DFT results

At the r2SCAN level, an In atom (neighbours O at 2.09, 2.10, 2.19, 2.20 and 2.22 Å; nearest metal Zn at 3.25 Å; 3.51 Å from the defect) at an O vacancy (charge +1; the missing O was bonded to 3 Ga; nearest metals Ga at 1.8 Å, Ga at 2.0 Å, Ga at 2.4 Å, Ga at 2.8 Å and Zn at 3.4 Å) in a-InGaZnO4 obtained at a quenching rate of 3 K ps⁻¹ (remark: not checked against measurements; a learned potential made the glass; this method's Ga and In couplings were 30 to 70% too small in two measured radicals; the isotropic part lacks core polarization; this form is never the stable one in HSE06) shows an a_iso(¹¹⁵In) of -27.9 MHz, a weakest principal hyperfine coupling to the indium-115 nucleus of -27.4 MHz, a ¹¹⁵In hyperfine interaction along the principal axis of second-strongest coupling of -27.8 MHz and a principal hyperfine parameter Aii of ¹¹⁵In (largest in magnitude) of -28.6 MHz.